Crystal  Symmetry  Case  expt.  Theory  Remark  Ionization potential [eV]
Pb4SSe2Te  No. 8  2D slab, 1L  -  DFT-LDA  doubtful  4.71
(11-20)-oriented PbSnSTe surface  No. 160  8.8 Å thick film  -  GGA-PBE  -  4.56
Sb2Te3  No. 166  2D slab, 3-layer stack  -  PBEsol+D3(BJ)  -  4.44
InAlN2  I-42d  (110) surface, 6.6 Å film  -  rev-vdW-DF2  -  5.44
HfSSe  No. 164  2D slab, 1L  -  DFT-LDA  doubtful  5.79
(110)-oriented zinc-blende BP surface  No. 216  11.3 Å thick film  -  GGA-PBE  -  5.55
HfZrO4  P21/c  (001) surface, 8.1 Å film  -  GGA-PBEsol  -  6.47
(110)-oriented Na2ClF surface  No. 123  13.3 Å thick film  -  GGA-PBEsol  -  6.54
Pb2SSe  R-3m  (11-20) surface, 8.6 Å film  -  DFT-LDA  -  5.02
ordered InTe0.5Se0.5  No. 12  2D slab, 2-layer stack  -  rev-vdW-DF2  -  5.30
(010)-oriented PbSnS2 surface  No. 38  8.2 Å thick film  -  HSE06@PBE  -  5.57
CdCl2  No. 166  2D slab, 2-layer stack  -  PBE+D3(BJ)  -  7.98
In3PAsSb  Cm  (010) surface, 8.7 Å film  -  HSE06 hybrid DFT  -  5.27
Ga6TeSe3S2  No. 8  2D slab, 3-layer stack  -  DFT-LDA  doubtful  5.71
(001)-oriented CsI surface  No. 225  3.8 Å thick film  CsI (Pm-3m): ionisation energy 6.45 eV (photoelectric threshold)  GGA-PBE  -  5.27
HgTe  -  (110)-oriented film, ~7 Å thick, outermost Te replaced by S  -  HSE06@PBE  -  6.00
ordered InSe0.5S0.5  -  2D slab  -  GGA-PBEsol  doubtful  6.14
2H-WTe2  -  2D slab, 1L  -  optB88-vdW  -  4.75
Sn2Pt2S7Se  Cm  sheet, 1 layer  -  GGA-PBEsol  doubtful  6.39
CdI2-type SnSe2  -  2D slab, 2-layer stack  -  r²SCAN+rVV10  -  6.27
1T-PtSSe  -  2D slab, 2-layer stack  -  rev-vdW-DF2  doubtful  4.70
Ge2SbAlSe5  No. 156  2D slab, 1L  -  HSE06@PBE  doubtful  4.84
InAuSb2  P3m1  (11-20) surface, 6.4 Å film  -  GGA-PBEsol  -  4.76
(001)-oriented alpha-cristobalite GeO2 surface  No. 92  9.0 Å thick film  -  LAK  -  8.41